Calculated properties

Task: estimate the r2SCAN result for Ca₃Mg₂In₉ in Immm.
Answer: elastic constant (C44) 21.9 GPa, elastic constant (C55) 20.1 GPa and elastic constant (C66) 16.3 GPa

Q: What does r2SCAN give for La2RhIr3Sn4 in P-4m2?
A: The mean Bader basin volume (La) is 22.1 Å³, the mean Bader basin volume (Rh) is 21.2 Å³, the mean Bader basin volume (Ir) is 25.6 Å³ and the mean Bader basin volume (Sn) is 19.2 Å³.

Task: estimate the r2SCAN result for Sr2Pd15Bi2 in R-3m.
Answer: reflectance (450 nm) 57 %, reflectance (550 nm) 60 %, reflectance (633 nm) 61 % and reflectance (650 nm) 62 %

Task: estimate the r2SCAN+rVV10 result for Zn₂PaBr₈ in C2/m.
Answer: site moments (Pa) 0.95 μB

Task: estimate the r2SCAN+rVV10 result for BiSc₃Te₂ in I4/mmm.
Answer: mean Bader basin volume (Bi) 39.8 Å³, mean Bader basin volume (Sc) 12.6 Å³ and mean Bader basin volume (Te) 38.2 Å³

Q: What does r2SCAN give for Mg2ZrNb3N6 in C2/m?
A: The density is 6.48 g/cm³.

Q: What does r2SCAN give for VMo in Cmmm?
A: The colour CIELAB (L*) is 81, the colour CIELAB (a*) is -2, the colour CIELAB (b*) is 4 and the colour CIELAB (C*) is 4.

Q: What does r2SCAN give for PbBi₂CdO₆ in R3?
A: The electrons per atom (filled shells, Bi 6p) is 1.4, the band centre from the valence band top (filled shells, Bi 6p) is -3.32 eV, the electrons per atom (filled shells, Cd 4d) is 9.9, the band centre from the valence band top (filled shells, Cd 4d) is -6.57 eV, the electrons per atom (filled shells, O 2p) is 5.0 and the band centre from the valence band top (filled shells, O 2p) is -2.31 eV.